First-principles data

Q: What does DFT-r2SCAN give for CaYbGe₂N₄ (No. 82)?
A: The cell volume per atom is 13.2 Å³ per atom.